DFT results

Pt$_{3}$Cu$_{5}$ (C2/m)
functional: DFT (r2SCAN)
Re ε$_{r}$ at 633 nm wavelength: -9.3
ε$_{2}$ at 633 nm: 19

Pd$_{6}$SnBi$_{2}$ (I4mm)
functional: DFT (r2SCAN)
Re ε$_{r}$ at 633 nm wavelength: -11
ε$_{2}$ at 633 nm: 22

Pd2Pt8Ge (C2/m)
functional: DFT (r2SCAN)
Re ε$_{r}$ at 633 nm wavelength: -16
ε$_{2}$ at 633 nm: 26

LaSiAs$_{3}$ (Pbca)
functional: DFT (r2SCAN)
Re ε$_{r}$ at 633 nm wavelength: 7.3
ε$_{2}$ at 633 nm: 3.8

SrAu$_{2}$Ga$_{2}$ (P4/nmm)
functional: DFT (r2SCAN)
Re ε$_{r}$ at 633 nm wavelength: -14
ε$_{2}$ at 633 nm: 20

Zr5GaBi3 (P63/mcm)
functional: DFT (r2SCAN)
Re ε$_{r}$ at 633 nm wavelength: 0.20
ε$_{2}$ at 633 nm: 20

CaIr$_{2}$Zn$_{5}$ (Immm)
functional: DFT (r2SCAN)
Re ε$_{r}$ at 633 nm wavelength: -4.5
ε$_{2}$ at 633 nm: 20

Sc$_{2}$TiPd$_{5}$ (Pbam)
functional: DFT (r2SCAN)
Re ε$_{r}$ at 633 nm wavelength: 3.3
ε$_{2}$ at 633 nm: 17

Y3Pd5 (P-62m)
functional: DFT (r2SCAN)
Re ε$_{r}$ at 633 nm wavelength: 0.62
ε$_{2}$ at 633 nm: 17

SrPd$_{9}$Ge$_{3}$ (C2/m)
functional: DFT (r2SCAN)
Re ε$_{r}$ at 633 nm wavelength: -6.7
ε$_{2}$ at 633 nm: 20

HfZrPt (P4/mmm)
functional: DFT (r2SCAN)
Re ε$_{r}$ at 633 nm wavelength: -0.41
ε$_{2}$ at 633 nm: 31

Sc$_{3}$PdO (Cmcm)
functional: DFT (r2SCAN)
Re ε$_{r}$ at 633 nm wavelength: -6.3
ε$_{2}$ at 633 nm: 14

La$_{2}$Pt$_{3}$SnGe$_{4}$ (P-4m2)
functional: DFT (r2SCAN)
Re ε$_{r}$ at 633 nm wavelength: 2.1
ε$_{2}$ at 633 nm: 21

SrFeGa$_{3}$ (Pm-3m)
functional: DFT (r2SCAN)
Re ε$_{r}$ at 633 nm wavelength: 5.1
ε$_{2}$ at 633 nm: 28

Pd$_{2}$GeSi (Pmn2$_{1}$)
functional: DFT (r2SCAN)
Re ε$_{r}$ at 633 nm wavelength: 2.9
ε$_{2}$ at 633 nm: 21

Pt4SnSi (R-3m)
functional: DFT (r2SCAN)
Re ε$_{r}$ at 633 nm wavelength: -9.3
ε$_{2}$ at 633 nm: 22

BiAs$_{3}$ (Pmm2)
functional: r2SCAN+rVV10
Re ε$_{r}$ at 633 nm wavelength: 3.5
ε$_{2}$ at 633 nm: 30

Sr$_{2}$Pd$_{4}$AgGe$_{3}$ (P-4m2)
functional: DFT (r2SCAN)
Re ε$_{r}$ at 633 nm wavelength: -8.6
ε$_{2}$ at 633 nm: 10

La$_{2}$NiZn (P2$_{1}$/m)
functional: DFT (r2SCAN)
Re ε$_{r}$ at 633 nm wavelength: -4.5
ε$_{2}$ at 633 nm: 16

Rh$_{9}$Ir$_{2}$Pd (P4/mmm)
functional: DFT (r2SCAN)
Re ε$_{r}$ at 633 nm wavelength: -37
ε$_{2}$ at 633 nm: 34

Ca2SnGe (P21/m)
functional: DFT (r2SCAN)
Re ε$_{r}$ at 633 nm wavelength: 17
ε$_{2}$ at 633 nm: 10

WNi$_{6}$Al (P4/mmm)
functional: DFT (r2SCAN)
Re ε$_{r}$ at 633 nm wavelength: -8.7
ε$_{2}$ at 633 nm: 37

ScCu$_{5}$Au$_{6}$ (Cmmm)
functional: DFT (r2SCAN)
Re ε$_{r}$ at 633 nm wavelength: -6.9
ε$_{2}$ at 633 nm: 14

Bi$_{3}$AuSe$_{2}$ (P-3m1)
functional: r2SCAN+rVV10
Re ε$_{r}$ at 633 nm wavelength: -12
ε$_{2}$ at 633 nm: 42

Ba$_{2}$Mg$_{15}$Ag$_{2}$ (R-3m)
functional: DFT (r2SCAN)
Re ε$_{r}$ at 633 nm wavelength: -19
ε$_{2}$ at 633 nm: 18

Sr2NiGe2 (C2/m)
functional: DFT (r2SCAN)
Re ε$_{r}$ at 633 nm wavelength: 1.7
ε$_{2}$ at 633 nm: 13

TbPt4In (F-43m)
functional: DFT (r2SCAN)
Re ε$_{r}$ at 633 nm wavelength: 7.9
ε$_{2}$ at 633 nm: 27

Ba$_{3}$ZnAl$_{4}$ (Pmmn)
functional: DFT (r2SCAN)
Re ε$_{r}$ at 633 nm wavelength: 2.5
ε$_{2}$ at 633 nm: 19

Hf$_{2}$Al$_{3}$ (Fdd2)
functional: DFT (r2SCAN)
Re ε$_{r}$ at 633 nm wavelength: 4.2
ε$_{2}$ at 633 nm: 23

Hf$_{5}$ZrN$_{6}$ (C2/m)
functional: DFT (r2SCAN)
Re ε$_{r}$ at 633 nm wavelength: -17
ε$_{2}$ at 633 nm: 1.8

Sr$_{2}$Au$_{3}$ZnSn$_{4}$ (P-4m2)
functional: DFT (r2SCAN)
Re ε$_{r}$ at 633 nm wavelength: 1.4
ε$_{2}$ at 633 nm: 17

ScRhPtGa (I-4m2)
functional: DFT (r2SCAN)
Re ε$_{r}$ at 633 nm wavelength: 4.5
ε$_{2}$ at 633 nm: 19